formula; system; functional; remark; quadrupole coupling C_Q of ⁶⁷Zn [MHz]
amorphous phase of InGaZnO₄ (3 K/ps quench); "Zn atom (bonded to 4 O; 2.91 Å from the defect) at interstitial H (charge +1; as a hydroxyl; nearest metals Zn at 2.4 Å, In at 2.6 Å, In at 2.7 Å, Zn at 2.9 Å and Zn at 3.0 Å)"; LAK on r2SCAN geometries; "such values missed their lab check; a learned potential made the glass; the sign means little, as η is near 1"; 11.5